| compound | symmetry | case | functional | remark | result |
|---|---|---|---|---|---|
| TaRhCu4 | F-43m | Fe substituting for Rh, 1 in 4 | HSEsol | - | density of states within about 0.4 eV of the Fermi level 0.330 states/eV per atom; spin polarisation near the Fermi level -16.70 %; net spin moment of the cell 1.356 μB; largest spin moment on one atom 3.108 μB |
| PdCuSn2 | P-3m1, #164 | point defect Sn_Pd^{0}, supercell size: 36 atoms | HISS | - | density of states within about 0.4 eV of the Fermi level 0.273 states/eV per atom |
| ScCuSe2 | P3m1, #156 | (11-20) slab, 7.8 Å thick film | r2SCAN+SOC | - | ionization potential 5.2 eV |
| CdHg2S3 | Cmc21 | - | r²SCAN | - | lattice constant a 12.56 Å; lattice constant b 7.254 Å; lattice constant c 6.833 Å; density 6.506 g/cm³; mean distance to the nearest neighbour 2.554 Å; mean distance from Cd to its 4 nearest neighbours 2.549 Å |
| InClBr2 | C2, #5 | point defect Br_Cl^{0}, pure-element reservoirs, 32-atom supercell | r2SCAN+D3(BJ) | - | formation energy 0.3 eV |
| Ca3TaN3 | Cmcm, #63 | (001) slab, 5.1 Å thick film | GGA-PBEsol | - | ionization potential 3.2 eV |
| ZrIrAs | Imm2, #44 | (100) slab, 6.2 Å thick film | r2SCAN+rVV10 | - | work function 4.3 eV |
| NbRhSb | F-43m | (110) surface, 8.7 Å film | GGA-PBEsol | - | electron affinity 4.5 eV |
| SrCuO4 | P-1, #2 | (001) slab, 12.2 Å thick film | PBEsol+DMFT | - | largest lasting moment of a d shell in the paramagnet 0.018 μB; largest instantaneous moment of a d shell 0.817 μB; mass enhancement of the quasiparticles 1.010 |
| Ag2ZnI4 | Pmn2_1, #31 | point defect Bi_Zn, 1/4 substitution | MS-PBEl | - | net spin moment of the cell 0.997 μB; largest spin moment on one atom 0.381 μB |
| Hf5NbN6 | P-6m2, #187 | point defect C_N (site 3 of 3), 1/24 substitution | HSE | - | substitution energy 1.1 eV |
| ZnSnWO6 | P-31c, #163 | - | GGA-PBEsol | - | volume 11 Å³ per atom |
| Hf2MnRh | Fm-3m, #225 | (110) slab, 6.7 Å thick film | EV93 | - | density of states within about 0.2 eV of the Fermi level 0.906 states/eV per atom; spin polarisation near the Fermi level -37.66 %; largest spin moment on one atom 2.786 μB |
| Hf2NbAl | Cmcm | - | PET-OMAD-S (machine-learned potential) | - | bulk modulus 116 GPa |
| Sr3Pd2Ge4 | - | film, in (110) orientation,, around 8 Å in thickness, indices relative to the ordered structure's axes, outermost Pd exchanged for Pt | GGA-PBEsol | - | mean distance to the nearest neighbour 2.623 Å; height between the outermost atoms 6.334 Å; distance from a replaced site to the nearest atom of the rest of the film 2.393 Å |
| SnSi3C2Ge2 | P3m1, #156 | point defect V_C^{0} (next to 3 Si and 1 Sn), pure-element reservoirs, 32-atom supercell | r²SCAN | - | formation energy 0.2 eV |
| SrYPb6 | Fm-3m, #225 | point defect Ga_Pb, 1/24 substitution | optB88-vdW | - | density of states within about 0.4 eV of the Fermi level 0.421 states/eV per atom |
| Y2Cu3Zn4Al | P-4m2, #115 | - | optB88-vdW | - | density of states within about 0.4 eV of the Fermi level 0.551 states/eV per atom |
| Sn2Ge3Se2Te3 | R3m | (11-20) surface, 4.2 Å film | r²SCAN | - | surface energy 0.2 J/m² |
| Mg2CdZnTe4 | I-42m | Sb substituting for Cd, 1 in 4 | PBEsol+D3(BJ) | doubtful: the k-mesh, or the interpolation on it, may be too coarse | theoretical widest gap near the Fermi level 0.498 eV |
| Zr5S2 | C2/c | (001) surface, 6.4 Å film | GGA-PBEsol | - | density of states within about 0.2 eV of the Fermi level 0.877 states/eV per atom |
| MnPtCuAl | F-43m | - | vdW-DF-cx | - | net magnetic moment 0.9 μB per atom |
| WPt | Amm2, #38 | - | LDA | - | density of states within about 0.4 eV of the Fermi level 0.611 states/eV per atom |
| CaPdO3 | Cmcm | N substituting for O (5-fold site), 1 in 30 | r2SCAN+D3(BJ) | - | net spin moment of the cell 1 μB; largest spin moment on one atom 0.717 μB |
| ScHfTe4 | P2/m, #10 | - | vdW-DF-cx | doubtful: it includes the strain energy of another functional's geometry | formation energy -0.9 eV per atom |
| TlCoCl3 | P6_3/mmc, #194 | (10-10) slab, 11.7 Å thick film | HSE | doubtful: this k-mesh is coarse for a metal | electron affinity 3.3 eV |
| MgCd2ZnS4 | R3m, #160 | (11-20) slab, 4.0 Å thick film | HSE | - | theoretical band gap 3.3 eV |
| Zn2ZrTi2SnO10 | Cm, #8 | - | HSE | doubtful | hole mass (harmonic mean over directions) 3.048 m_e |
| Cu2SiS3 | - | film, in (010) orientation,, around 11 Å in thickness, indices relative to the ordered structure's axes, outermost S exchanged for O | HSEsol | - | theoretical smallest direct gap 1.385 eV |
| Ni4Cu3 | I4/mmm | - | MACE-MPA-0 (machine-learned potential) | - | elastic constant C44 104.7 GPa; Poisson's ratio (Hill average) 0.312; longitudinal speed of sound in a polycrystal 5.421 km/s; transverse speed of sound in a polycrystal 2.832 km/s; elastic Debye temperature 419.4 K |
| MnAu12Ag3 | P4/mmm, #123 | point defect V_Ag^{0} (site 1 of 2), pure-element reservoirs, 32-atom supercell | r2SCAN+rVV10 | doubtful: it includes the strain energy of another functional's geometry | formation energy 0.9 eV |
| OsTe2 | - | film, in (010) orientation,, about 13 Å thick, with selenium in place of the outermost tellurium | LDA | - | ionization potential 5.1 eV |